First-principles data

tetragonal La₇Fe₂Zn in P4/mbm was studied in PBE, where its largest on-site spin moment equals 0.290 μ_B.
monoclinic CoPtNi₂Si₄ in Pm was studied in GFN1-xTB (tight binding) (remark: doubtful: it relaxed to a cell whose proportions differ from the given one's by over 8%), where its G_H equals 46.14 GPa and its E_VRH equals 123.1 GPa.
Within PBE+D3(BJ), NaLiB2O4 in I-4 (-1.2% uniaxial strain along [110]) (remark: doubtful: the cell isn't fully relaxed) is found to have a direction-averaged hole mass m_h (harmonic mean) of 3.308 m_0, an E(ε) − E(0) of 0.709 meV atom⁻¹ and an axial stress under uniaxial loading (tensile positive) of -2.264 GPa.
Within PET-MAD-S 1.6 (machine-learned potential), rhombohedral TaWCSi in R3m (-1% biaxial strain in the (0001) plane) is found to have a volume of 13 Å³ per atom.
Within LDA, monoclinic InSc₃O₆ in Cm (remark: doubtful: it includes the strain energy of another functional's geometry) is found to have a heat of formation of -3.2 eV per atom.
Within PET-MAD-S 1.6+D3(BJ) (machine-learned potential), SnMgGe2N4 in Cm (+2.4% biaxial strain in the (001) plane, other dimensions held) is found to have an E(ε) − E(0) of 11.34 meV atom⁻¹ and an avg. in-plane stress (+ = tension) of 5.497 GPa.
Within optB88-vdW, hexagonal NbWS₄ in P6̄m2 (at 1 GPa) is found to have a density of states N(E) averaged over approximately E_F ± 0.2 eV of 0.434 states/eV per atom.
Fe2CoPd2 in I4mm was studied in LDA, where its net magnetic moment μ equals 1.5 Bohr magnetons per atom.